Calculated properties

| Compound | Symmetry | System | Method | Remark | Result | expt. |
|---|---|---|---|---|---|---|
| Ge3Sn5 | Fmm2 | - | DFT-HSE06 | doubtful: it includes the strain energy of another functional's geometry | formation energy from the elements 0.05 eV atom⁻¹ | - |
| FePt5 | P4/mmm | 120° spiral magnetic order | DFT-PBEsol | - | magnetic moment per atom 0.00 μ_B/atom | - |
| Sc3SnP2 | P63/mmc | - | DFT-r2SCAN | - | cell volume per atom 20.8 Å³ per atom | - |
| BiTlSeTe | P-6m2 | - | BEEF-vdW | - | cell volume per atom 34.8 Å³ per atom | - |
| magnesium pyroarsenate | P-1 | same cell size and shape as Mg2V2O7 | HSE06+BSE | - | ground-state direct-exciton binding energy 1.200 eV; lowest bright exciton energy 3.819 eV; 589 nm refractive index with excitonic contributions included 1.819 | - |
| L12 MnPt3 | Pm-3m | ↑↑↓↓ spin order | DFT-PBEsol | - | magnetic moment per atom 0.00 μ_B/atom | MnPt3 (Cu3Au type, Pm-3m): saturation moment per atom 1.03 μB (77 K) |
| C2H4N2S2 | P21/c | - | rVV10 | - | calculated electronic band gap 2.07 eV | - |
| TaIrCu4 | F-43m | - | DFT (LDA) | - | cell volume per atom 12.1 Å³ per atom | - |
| ZrTiCoIn | P4mm | - | PET-OMat-S (machine-learned potential) | - | bulk elastic modulus 114 GPa | - |
| BaPt3Cu2 | P6/mmm | - | PET-OMAD-S (machine-learned potential) | - | second-order elastic constant C44 57.25 GPa; Poisson's ratio νH in the Hill approximation 0.304; polycrystalline P-wave velocity 3.992 km s⁻¹; polycrystalline transverse sound velocity 2.119 km s⁻¹; Debye temperature from elastic wave velocities 270.8 K | - |
| orthorhombic potassium niobium oxide | - | [001]–[100] shear strain: +3% | DFT-HSE06 | - | energy relative to the unstrained structure 3.065 meV per atom; τ_shear 2.636 GPa | - |
| ScPt2Zn | P4/mmm | - | MACE-MPA-0 (machine-learned potential) | without LO-TO splitting | highest-frequency Γ mode without LO–TO splitting 251 cm^-1 | - |
| Mg3Hg3Se5Te | P3m1 | - | PET-OMat-S+D3(BJ) (machine-learned potential) | - | cell volume per atom 28.6 Å³ per atom | - |
| WV2SnS8 | P2/m | - | rVV10 | - | formation energy from the elements -0.69 eV atom⁻¹ | - |
| BaAg2Si | R3m | on the lattice of BaCu2Si | r²SCAN+rVV10 | - | density of states N(E) averaged over approximately EF ± 0.2 eV 0.557 states/eV per atom; avg. Fermi velocity vF 5.074 10⁵ m/s | - |
| W4Ge3Si5 | Cm | - | DFT-r2SCAN | - | calculated electronic band gap 0.00 eV | - |
| SrEu4Ag5 | P4/mmm | same cell size and shape as SrCa4Ag5 | DFT-r2SCAN | - | Debye temperature from elastic wave velocities 175.9 K | - |
| Ru3Al4 | R-3m | - | DFT-r2SCAN | - | volumetric mass density 6.623 g cm⁻³; average nearest-neighbour interatomic distance 2.514 Å; unit-cell edge length a 4.200 Å; c-axis length 20.24 Å; first-shell ⟨d⟩ at the Ru site 2.699 Å | - |
| HfNi7 | P-6m2 | - | PET-OMat-S (machine-learned potential) | - | cell volume per atom 11.8 Å³ per atom | - |
| La2PdAl | P4/mmm | - | WC | - | density of states N(E) averaged over approximately EF ± 0.2 eV 0.873 states/eV per atom; avg. Fermi velocity vF 4.270 10⁵ m/s | - |
| Sc4MoIr3 | I4/mmm | - | PET-OMat-S (machine-learned potential) | - | bulk elastic modulus 144 GPa | - |
| TiCoPtAl | Pmma | - | SevenNet-0 (machine-learned potential) | without LO-TO splitting | highest-frequency Γ mode without LO–TO splitting 314 cm^-1 | - |
| Co2Ni2GeSi | P4mm | same cell size and shape as Pt2Ni2GeSi | PBEsol+SOC | - | density of states N(E) averaged over approximately EF ± 0.2 eV 1.350 states/eV per atom; largest on-site spin moment 0.863 μ_B; magnitude of the largest atomic orbital magnetic moment 0.102 μ_B | - |
| Mn2RuGa | P4/mmm | at p = 8 GPa | DFT-r2SCAN | - | calculated electronic band gap 0.00 eV | - |
| TaW7 | I4/mmm | - | GFN1-xTB (tight binding) | - | lowest zone-centre optic mode frequency (negative when imaginary) 125.3 cm^-1 | - |
| Rb2PbCl4 | C2/m | - | DFT-r2SCAN | - | volumetric mass density 3.806 g cm⁻³; average nearest-neighbour interatomic distance 3.015 Å; unit-cell edge length a 13.07 Å; lattice constant b 4.361 Å; c-axis length 8.847 Å; angle β between the conventional lattice vectors a and c 115.9 degrees | - |
| La4Y3AlO12 | P-1 | +2.4% biaxial strain in the (100) plane, other dimensions held | DFT-HSE06 | - | calculated electronic band gap 5.78 eV | - |
| Co2AuSn | P4/mmm | (100) biaxial strain, ε = +2% | DFT (LDA) | - | cell volume per atom 14.0 Å³ per atom | - |
| CuPtNiGa | P4/nmm | - | DFT-HSE06 | - | density of states N(E) averaged over approximately EF ± 0.2 eV 0.258 states/eV per atom | - |
| VNi7 | Fm-3m | (001) biaxial strain, ε = +2% | MEAM (force field) | - | energy relative to the unstrained structure 7.425 meV per atom; mean in-plane stress σ∥ (positive = tensile) 5.338 GPa | - |
| PbCd4Se5 | Imm2 | - | DFT-HSE06 | - | unit-cell edge length a 4.380 Å; lattice constant b 22.64 Å; c-axis length 6.243 Å; volumetric mass density 5.643 g cm⁻³; average nearest-neighbour interatomic distance 2.687 Å; shortest bond length from Se to its first coordination sphere 2.655 Å | - |
| LaAuZn2Si | Imm2 | - | PET-OMAD-S (machine-learned potential) | - | formation energy from the elements -0.57 eV atom⁻¹ | - |